Relaxed structures from a DFT study of interstitial H near the interface of Si3N4 on Si(111)

They can include metastable forms and reference structures, such as a clean host or a free molecule. Learned potentials proposed many of the starting structures, and made any amorphous part.

A periodic cell (H51N166Si344, net moment 1 μB), relaxed in HSE06:
561
Lattice="11.5491 13.3358 0 -11.5491 13.3358 0 -0.9832 0.6514 26.3475" pbc="T T T"
Si -4.114 6.501 0.45
Si -4.111 19.841 0.448
Si 1.61 3.392 0.486
Si -0.409 6.688 0.453
Si 1.612 16.723 0.496
Si -0.397 20.022 0.452
Si 3.61 6.925 0.556
Si 3.612 20.256 0.564
Si -5.865 10.196 0.702
Si 1.779 10.183 0.652
Si 5.688 10.204 0.713
Si -0.326 13.65 0.727
Si 11.225 13.65 0.725
Si -6.265 16.937 0.701
Si 5.284 16.935 0.703
Si 1.781 23.518 0.65
Si -8.06 13.523 0.766
Si 3.491 13.524 0.773
Si -2.23 10.235 0.925
Si -2.227 23.571 0.925
Si -2.201 3.386 0.992
Si -2.2 16.723 0.989
Si -4.063 13.516 1.141
Si 7.489 13.52 1.146
Si 1.634 5.696 1.155
Si 1.645 19.021 1.183
Si -0.233 8.999 1.257
Si -0.23 22.334 1.254
Si -4.073 8.849 1.388
Si 7.478 8.851 1.388
Si 3.684 9.101 1.448
Si -7.867 9.097 1.45
Si -9.974 12.397 1.488
Si -6.084 12.391 1.521
Si 1.575 12.398 1.491
Si 5.468 12.403 1.547
Si -6.102 19.103 1.515
Si 5.448 19.098 1.524
Si -2.218 5.665 1.587
Si -8.063 15.723 1.56
Si 3.491 15.722 1.569
Si -4.281 15.811 1.598
Si 7.267 15.813 1.604
Si -2.207 19.007 1.571
Si -0.22 2.414 1.711
Si -0.222 15.749 1.715
Si -2.116 12.422 1.796
Si 9.435 12.423 1.795
Si 1.646 5.705 3.618
Si -0.226 9.019 3.713
Si 1.67 19.026 3.667
Si -0.224 22.352 3.713
Si -4.1 8.981 3.791
Si 7.45 8.983 3.79
Si 3.635 9.056 3.809
Si 3.633 22.387 3.811
Si -2.199 5.715 3.925
Si -9.918 12.398 3.859
Si -6.065 12.388 3.851
Si 1.63 12.398 3.863
Si 5.485 12.411 3.887
Si -7.994 15.73 3.903
Si 3.558 15.728 3.914
Si -4.158 15.757 3.934
Si 7.388 15.758 3.942
Si -6.038 19.09 3.875
Si -2.175 19.062 3.897
Si 5.513 19.086 3.887
Si -0.244 2.386 4.019
Si -0.243 15.72 4.024
Si -2.124 12.393 4.077
Si 9.428 12.393 4.076
Si 1.692 7.906 4.526
Si 1.692 21.24 4.534
Si -0.231 4.636 4.64
Si 3.539 4.642 4.572
Si -2.148 7.952 4.618
Si -4.126 11.249 4.595
Si 7.425 11.25 4.597
Si -7.977 11.271 4.604
Si 3.572 11.273 4.609
Si 3.57 17.959 4.632
Si -2.147 21.289 4.617
Si -6.024 7.958 4.675
Si 5.525 7.958 4.669
Si -0.216 11.213 4.684
Si -9.877 14.597 4.734
Si -6.062 14.6 4.656
Si -2.217 14.642 4.743
Si 1.673 14.596 4.744
Si 5.488 14.626 4.708
Si 9.333 14.643 4.745
Si -4.108 17.978 4.659
Si -0.23 17.967 4.652
Si 7.419 17.965 4.711
Si -0.213 24.547 4.681
Si 3.515 4.642 6.931
Si 1.692 7.911 6.925
Si -7.964 11.274 6.95
Si 1.687 21.243 6.929
Si -0.264 4.612 7.009
Si -2.172 7.944 6.982
Si -6.036 7.959 7.028
Si 5.512 7.959 7.023
Si -4.141 11.286 6.974
Si -0.237 11.273 7.024
Si 3.588 11.276 6.954
Si 7.41 11.279 6.971
Si -6.045 14.565 6.985
Si -0.268 17.943 7.022
Si 3.583 17.94 7.019
Si -4.075 17.978 6.982
Si -2.178 21.273 6.985
Si -0.236 24.606 7.02
Si -4.112 4.619 7.055
Si -9.877 14.611 7.079
Si -2.214 14.621 7.092
Si 1.675 14.61 7.089
Si 5.509 14.626 7.058
Si 9.336 14.621 7.092
Si -6.059 16.85 7.365
Si 1.688 10.144 7.716
Si -2.2 10.179 7.71
Si -2.199 23.51 7.709
Si 1.687 23.477 7.715
Si 1.646 3.513 7.842
Si -4.113 6.845 7.79
Si -0.234 6.829 7.756
Si 3.607 6.814 7.804
Si -6.053 10.191 7.798
Si 5.497 10.188 7.798
Si -11.812 13.514 7.837
Si -7.949 13.47 7.793
Si -0.264 13.515 7.842
Si 3.608 13.472 7.798
Si 1.649 16.849 7.849
Si 3.602 20.148 7.801
Si -4.124 20.175 7.797
Si -0.24 20.162 7.761
Si -2.192 3.501 7.861
Si -4.143 13.5 7.873
Si 7.406 13.49 7.863
Si -2.205 16.831 7.872
Si 5.527 16.85 7.86
H -5.795 16.922 9.064
Si -2.2 10.181 10.033
Si 1.69 10.174 10.04
Si -2.197 23.516 10.031
Si 1.69 23.517 10.039
Si -4.133 6.829 10.139
Si -0.233 6.818 10.104
Si -7.907 13.464 10.129
Si 3.629 13.463 10.131
Si -0.233 20.154 10.108
Si -2.198 3.477 10.24
Si 1.654 3.529 10.223
Si 3.63 6.774 10.181
Si -6.054 10.188 10.162
Si 5.495 10.185 10.163
Si -11.8 13.553 10.208
Si -0.255 13.551 10.214
Si 5.569 16.847 10.246
Si 1.648 16.855 10.227
Si 3.624 20.121 10.17
Si -4.132 20.156 10.152
Si -4.151 13.487 10.275
Si 7.401 13.483 10.258
Si -2.204 16.813 10.258
Si -5.949 16.844 10.648
Si -0.253 9.078 10.714
Si -0.251 22.415 10.714
Si -7.99 9.025 10.836
Si 3.562 9.019 10.841
Si -4.102 9.065 10.837
Si 3.614 15.695 10.834
Si -4.1 22.4 10.835
Si -2.191 5.738 10.869
Si -9.85 12.4 10.875
Si -2.174 12.367 10.887
Si 1.694 12.391 10.876
Si 9.377 12.369 10.88
Si -7.954 15.682 10.867
Si -2.188 19.074 10.882
Si 1.683 5.758 11.018
Si 1.683 19.091 11.013
Si -0.268 2.443 11.119
Si -6.073 12.359 11.12
Si 5.474 12.361 11.111
Si -0.271 15.777 11.125
Si 5.55 19.061 11.107
Si 7.45 15.684 11.161
Si -5.993 19.119 11.209
Si -4.036 15.647 11.278
Si -0.286 9.084 13.002
Si -0.284 22.419 13.002
Si 3.606 15.693 13.131
Si 3.47 22.383 13.15
Si -2.196 5.803 13.189
Si 3.472 9.044 13.158
Si -4.155 9.082 13.155
Si 9.379 12.347 13.201
Si -2.172 12.351 13.211
Si -9.879 12.456 13.214
Si 1.667 12.452 13.213
Si -7.95 15.688 13.16
Si -2.197 19.138 13.202
Si -4.153 22.419 13.153
Si 1.772 5.808 13.407
Si 1.77 19.143 13.403
Si 5.398 12.323 13.548
Si -0.295 2.57 13.562
Si -6.152 12.321 13.557
Si 7.469 15.641 13.639
Si -0.295 15.906 13.563
Si -5.953 19.1 13.629
Si 5.595 19.074 13.553
Si -4.048 15.624 13.702
Si -2.188 8.044 13.874
Si -0.203 11.257 13.892
Si -2.187 21.382 13.877
Si -0.201 24.593 13.887
Si -6.118 8.096 13.998
Si 5.437 8.114 14.028
Si -4.101 11.249 14.015
Si 7.449 11.252 14.01
Si 1.672 14.703 14.03
Si 1.522 8.067 14.075
Si -9.883 14.7 14.055
Si -7.905 17.823 14.105
Si 3.645 17.82 14.089
Si 1.523 21.402 14.074
Si -0.256 5.035 14.207
Si -8.163 11.123 14.173
Si 3.387 11.124 14.174
Si -0.255 18.37 14.213
Si -3.914 4.653 14.336
Si -2.004 14.397 14.323
Si 9.532 14.4 14.295
Si 5.322 14.555 14.339
Si -6.222 14.55 14.356
Si -3.908 17.99 14.363
H -3.919 11.052 15.485
H 7.635 11.059 15.479
N -1.875 8.219 15.592
N -6.164 8.71 15.617
N 5.413 8.776 15.625
N 0.146 11.222 15.629
N -1.875 21.557 15.594
N 0.147 24.563 15.625
N 1.967 14.784 15.736
N -8.016 17.211 15.703
N 3.537 17.216 15.691
N -0.55 5.872 15.817
N 1.031 8.434 15.794
N -8.55 10.455 15.812
N 2.997 10.462 15.816
N -9.589 14.779 15.76
H -4.439 15.464 15.819
H 7.109 15.468 15.799
N -0.546 19.208 15.825
N 1.031 21.771 15.793
N -1.693 13.575 15.872
N 9.839 13.581 15.855
N -3.454 4.796 16.029
H -2.183 9.112 15.963
H -2.18 22.45 15.965
N -6.76 14.57 16.082
N 4.79 14.575 16.068
N -3.445 18.134 16.051
H -5.402 8.381 16.203
H 6.2 8.492 16.199
Si -0.428 7.617 16.31
Si 1.327 10.109 16.321
Si -8.201 15.575 16.323
Si 3.351 15.579 16.308
Si -0.427 20.954 16.312
Si 1.326 23.445 16.318
H -10.021 14.122 16.412
H 1.54 14.119 16.383
Si -1.834 5.009 16.64
Si -7.247 9.577 16.626
Si 4.302 9.596 16.638
H -0.291 3.191 16.68
Si -0.58 12.39 16.671
H -0.283 16.522 16.691
Si -1.823 18.343 16.656
Si -0.589 25.732 16.661
N -4.378 15.574 16.828
N 7.173 15.572 16.809
N -1.265 3.394 16.861
N -1.257 16.726 16.871
Si -2.779 13.36 17.209
Si 8.761 13.366 17.199
N -4.501 13.01 17.279
N 7.041 13.012 17.277
Si -4.432 17.269 17.273
Si 7.114 17.267 17.259
Si -7.512 17.724 17.29
Si 4.036 17.726 17.28
Si -5.598 14.486 17.391
Si 5.949 14.488 17.379
H 3.241 7.634 17.508
H -3.363 7.896 17.535
N -5.907 17.94 17.509
N 5.641 17.937 17.503
H 3.239 20.964 17.51
H -3.358 21.219 17.538
H -8.033 12.423 17.576
H 3.521 12.426 17.591
H 2.011 5.432 17.675
N -6.328 10.572 17.68
N 5.218 10.581 17.698
N -1.877 11.905 17.675
N -10.907 13.053 17.736
N 0.654 13.052 17.736
H 2.01 18.77 17.67
N -1.885 25.246 17.665
N 3.671 8.511 17.789
N 3.667 21.842 17.789
N -8.281 16.209 17.901
N 3.266 16.209 17.89
N 2.95 5.528 18.043
N -0.706 8.16 18.042
N 0.994 10.402 18.022
Si -4.934 11.504 18.044
N 2.948 18.864 18.038
N -0.705 21.497 18.042
N 0.994 23.738 18.019
Si 6.615 11.509 18.052
N -1.983 5.819 18.153
H -11.261 13.874 18.219
H 0.308 13.881 18.21
N -1.968 19.152 18.17
Si -1.901 2.714 18.289
Si -1.895 16.047 18.299
Si -2.273 7.446 18.392
N -2.156 14.373 18.443
N 9.389 14.376 18.435
Si -2.268 20.777 18.4
N -3.697 10.361 18.533
N 7.852 10.362 18.533
N -8.33 12.155 18.507
N 3.222 12.158 18.521
N -3.37 3.613 18.64
Si -9.995 11.935 18.709
Si 1.557 11.934 18.715
N -3.364 16.948 18.65
H -1.512 5.374 18.931
Si 0.089 9.34 19.038
N -6.411 14.767 19.025
N 5.136 14.768 19.016
H -1.5 18.709 18.951
Si 0.09 22.677 19.036
Si -2.305 11.213 19.144
Si -2.305 24.553 19.139
H 0.146 3.52 19.164
Si -7.097 11.155 19.177
Si 4.456 11.162 19.195
H 0.151 16.85 19.176
Si -7.108 8.382 19.298
Si 4.443 8.385 19.301
N -0.595 2.89 19.436
N -5.418 8.113 19.373
N -0.59 16.22 19.447
N -5.416 21.45 19.376
N -5.663 12.063 19.486
N 5.894 12.067 19.499
H -4.214 14.417 19.546
H 7.332 14.418 19.543
Si -7.776 15.893 19.462
Si 3.769 15.893 19.452
Si -4.201 9.251 19.677
Si 3.086 18.913 19.747
Si -4.2 22.589 19.679
Si 3.087 5.578 19.752
Si -2.857 14.001 19.949
Si 8.69 14.004 19.943
H -9.904 15.088 19.926
H 1.647 15.073 19.927
N -3.071 7.779 19.991
N -1.203 10.153 20.007
N -3.069 21.118 19.995
N -1.201 23.495 20.003
N 3.711 7.13 20.149
N 3.711 20.463 20.147
Si -3.755 4.174 20.174
Si -5.964 13.579 20.175
Si 5.584 13.586 20.174
Si -3.749 17.51 20.182
N -4.937 5.413 20.291
N -7.424 9.813 20.262
N 4.127 9.813 20.271
N -2.956 12.326 20.318
N 8.595 12.329 20.314
N -7.475 17.498 20.277
N 4.071 17.497 20.271
N -4.93 18.749 20.298
N 1.185 8.999 20.352
N -10.037 11.963 20.443
N 1.508 11.962 20.448
N 1.185 22.335 20.351
N 1.535 6.106 20.539
Si -4.715 7.012 20.47
N -9.099 15.318 20.501
N 2.45 15.318 20.498
N 1.535 19.44 20.537
Si -4.713 20.35 20.474
Si 2.206 7.689 20.83
H -2.467 7.884 20.811
Si 2.206 21.024 20.828
H -2.466 21.225 20.817
N -2.262 4.522 20.932
N -2.256 17.855 20.938
Si -1.174 3.156 21.008
Si -1.17 16.487 21.019
N -4.341 9.931 21.214
N 7.206 9.933 21.215
N -2.375 15.148 21.161
N 9.172 15.151 21.155
N -4.771 16.571 21.234
N 6.777 16.573 21.23
Si -6.033 17.749 21.227
Si 5.512 17.748 21.223
N -7.174 12.956 21.269
N 4.373 12.957 21.267
Si 1.364 10.482 21.373
Si 1.364 23.819 21.369
Si -8.778 12.509 21.618
Si 2.769 12.511 21.62
N -4.973 13.986 21.569
N 6.572 13.992 21.569
Si -3.807 11.543 21.712
Si 7.741 11.546 21.709
N 0.333 3.915 21.786
Si -1.335 10.099 21.783
N 0.342 17.249 21.792
Si -1.334 23.44 21.78
Si 0.666 5.574 21.904
Si 0.671 18.908 21.904
Si -7.781 9.646 22.028
Si 3.768 9.647 22.036
Si -3.934 15.294 21.974
Si 7.614 15.297 21.972
N -5.012 7.35 22.142
N -5.013 20.69 22.146
Si -9.465 15.295 22.211
Si 2.083 15.299 22.21
N -8.806 10.933 22.334
N 2.742 10.935 22.338
N 2.722 8.263 22.377
N 2.724 21.598 22.375
Si -2.115 5.036 22.522
N -0.838 6.206 22.522
Si -4.942 8.972 22.54
N 0.149 10.433 22.518
Si -2.109 18.374 22.525
N -0.833 19.543 22.52
Si -4.944 22.312 22.544
N 0.15 23.774 22.515
N -2.426 11.164 22.6
Si -6.055 13.137 22.573
Si 5.492 13.139 22.571
N -2.427 24.503 22.596
N -1.938 8.696 22.753
N -9.115 13.676 22.77
N 2.432 13.679 22.77
N -1.935 22.036 22.751
N -6.348 18.319 22.873
N 5.196 18.318 22.87
N -5.016 11.886 23.001
N 6.533 11.89 23.001
H 2.601 5.482 23.116
N -6.467 9.546 23.054
N 5.081 9.55 23.064
H 2.605 18.82 23.117
N -10.94 15.258 23.187
N 0.61 15.259 23.193
N -3.486 5.506 23.32
N 1.682 5.886 23.286
N -8.207 16.028 23.254
N 3.34 16.03 23.254
N -3.481 18.847 23.321
N 1.686 19.222 23.286
N -1.596 3.608 23.396
Si -5.084 6.108 23.386
N -1.591 16.944 23.397
Si -5.079 19.446 23.389
Si 0.102 3.524 23.486
Si 0.108 16.862 23.493
Si -1.068 7.475 23.649
Si -1.062 20.814 23.645
N -3.732 15.24 23.67
N 7.815 15.24 23.669
Si 1.968 7.544 23.773
Si -2.644 9.918 23.786
Si 1.972 20.881 23.773
Si -2.642 23.258 23.783
N -6.579 13.906 24.015
N 4.968 13.908 24.014
Si -8.244 14.413 24.03
Si 3.304 14.415 24.03
Si -7.144 17.187 24.004
Si 4.403 17.187 24.005
N 0.421 8.207 24.134
N -4.262 9.53 24.073
Si -5.602 10.648 24.061
Si 5.949 10.655 24.067
N 0.426 21.547 24.131
N -4.259 22.871 24.075
Si 0.185 9.942 24.176
Si 0.188 23.281 24.173
Si -2.419 2.67 24.585
Si -5.184 14.861 24.562
Si 6.363 14.862 24.562
Si -2.416 16.005 24.585
N -1.383 10.16 24.908
Si -10.955 15.05 24.895
Si 0.596 15.05 24.901
N -5.94 16.318 24.882
N 5.608 16.319 24.882
N -1.379 23.5 24.905
Si -3.191 5.701 25
H 3.894 7.994 24.956
H -9.528 11.193 24.962
H 2.016 11.194 24.962
Si -3.183 19.04 25.002
H 3.897 21.32 24.965
N -4.811 6.448 25.15
N -1.871 6.877 25.124
N -4.804 19.788 25.15
N -1.857 20.212 25.122
N 0.634 3.49 25.157
N 2.962 7.653 25.165
H -6.601 12.241 25.212
H 4.955 12.252 25.218
N 0.637 16.827 25.165
H -5.256 16.992 25.219
H 6.292 16.993 25.221
N 2.962 20.986 25.17
N -1.191 1.473 25.348
N 1.125 10.828 25.267
H -1.422 11.087 25.311
H -8.16 18.909 25.316
H 3.383 18.905 25.321
N 1.129 24.165 25.265
H -1.419 24.426 25.309
N -6.488 11.239 25.369
N 5.07 11.251 25.38
N -9.385 14.33 25.38
N 2.167 14.331 25.385
N -1.189 14.809 25.351
N -7.662 18.031 25.39
N 3.885 18.029 25.393
N -3.001 4.037 25.592
H -3.878 13.318 25.604
H 7.667 13.321 25.607
N -2.996 17.373 25.59
H -3.406 11.27 25.835
H 8.146 11.271 25.835
N -4.468 14.097 25.862
N 7.075 14.099 25.864
